Calculated properties

formula	case	method	remark	E(0/-1) − EV, with EV of amorphous In3GaZn2O8 [eV]	E(-1/-2) − EV, with EV of amorphous In3GaZn2O8 [eV]
interstitial O near the interface of amorphous HfO2 on amorphous In3GaZn2O8	5.4 Å into the amorphous In3GaZn2O8 from interface 2, bonded to 2 O at charge +2, bonded to 2 In + 1 Zn at charge -2	r2SCAN	one site in one model; a metastable level in HSE06; the glass itself may hold the carrier; includes a wider rearrangement of the stack; the defect moves or rebonds away from this site; not converged with the cell's size; its depth differs with its charge; the same calculation in HSE06 missed its lab check	0.33	0.40